[DFT (r2SCAN)] orthorhombic SnLa2S5 [Pbam] (remark: may be too low, without LO-TO splitting): high-frequency edge of the phonon DOS = 332 cm^-1
[HSE06+SOC] monoclinic TaGaCaO5 [C2/c], mobile electrons: (PF/τ)_max (300 K, abs(S) ≥ 100 μV/K) = 4.3 ×10¹⁰ W/(m K² s)
[DFT (r2SCAN)] monoclinic CuAgF4 [P21/c] (remark: without LO-TO splitting): highest phonon wavenumber at q = 0 (without LO–TO splitting) = 538 cm^-1
[HSE06+SOC] NaSi3BO8 [P-1], holes (remark: The holes are so heavy that they may hop rather than move in bands, which the calculation assumes): thermoelectric power (TEP) at 600 K with doping of 1e+18 per cubic centimetre = 800 uV/K, thermoelectric power (TEP) at 600 K with doping of 1e+19 per cubic centimetre = 602 uV/K, thermoelectric power (TEP) at 600 K with doping of 1e+20 per cubic centimetre = 404 uV/K, thermoelectric power (TEP) at 600 K with doping of 1e+21 per cubic centimetre = 207 uV/K
[HSE06+SOC] monoclinic SnCdAg2SeS3 [Cm]: Seebeck coefficient at zero doping and 600 K with 1/τ(E) ∝ DOS(E) = -948 uV/K, Seebeck coefficient at zero doping and 900 K with 1/τ(E) ∝ DOS(E) = -626 uV/K
[DFT (r2SCAN)] orthorhombic YCN2F [Cmcm]: rms atomic displacement of yttrium per Cartesian direction at 298 K = 0.073 Å, rms atomic displacement of carbon per Cartesian direction at 298 K = 0.077 Å, rms atomic displacement of nitrogen per Cartesian direction at 298 K = 0.085 Å, rms atomic displacement of fluorine per Cartesian direction at 298 K = 0.090 Å
[DFT (r2SCAN)] rhombohedral Sr6YGaB6O18 [R-3]: Sr-projected ⟨ωph⟩ = 137 cm^-1, Y-projected ⟨ωph⟩ = 187 cm^-1, Ga-projected ⟨ωph⟩ = 231 cm^-1, B-projected ⟨ωph⟩ = 901 cm^-1, O-projected ⟨ωph⟩ = 472 cm^-1
[r²SCAN+rVV10] tetragonal Bi3Ca5F [I4/mcm], at 300 kelvin: 3rd-order/2nd-order force ratio in percent for thermal displacements with classical statistics = 19, percent 4-phonon contribution to τ⁻¹ of heat-carrying phonons = 10, coherence contribution to lattice thermal conductivity in percent = 15
[HSE06+SOC] CsCl-type RuSi [Pm-3m], mobile electrons: thermoelectric power (TEP) at room temperature with doping of 1e+18 per cubic centimetre = -9 uV/K, thermoelectric power (TEP) at room temperature with doping of 1e+19 per cubic centimetre = -9 uV/K, thermoelectric power (TEP) at room temperature with doping of 1e+20 per cubic centimetre = -9 uV/K, thermoelectric power (TEP) at room temperature with doping of 1e+21 per cubic centimetre = -3 uV/K
[r²SCAN+rVV10] triclinic NbS2F2 [P-1], at 300 kelvin: intragranular κ_lat along the a axis (grain size 100 nm) = 8.2 W/(m K), lattice thermal conductivity along the b axis within a single 100 nm grain = 12 W/(m K), intragrain lattice thermal conductivity along c for a grain size of 100 nm = 3.0 W/(m K)
[DFT (r2SCAN)] tetragonal GaMnCu2S4 [I-42m]: Cu-projected ⟨ωph⟩ = 130 cm^-1, Mn-projected ⟨ωph⟩ = 174 cm^-1, Ga-projected ⟨ωph⟩ = 174 cm^-1, S-projected ⟨ωph⟩ = 267 cm^-1
[hybrid DFT (HSE06)] cubic RhNaRb2F6 [Fm-3m]: high-frequency relative permittivity = 2.25, refractive index n = 1.50, birefringence = 0.000, normal-incidence reflectivity from ε∞ = 0.040, electronic polarisability = 10.7 Å³ per formula unit